Computed values

crystal & symmetry & functional & atomic volume [Å³ per atom] \\
\hline
BaHOCl & #186 & HSE06 & 22 \\
SiGe3C & Imm2 & GFN1-xTB (tight binding) & 19 \\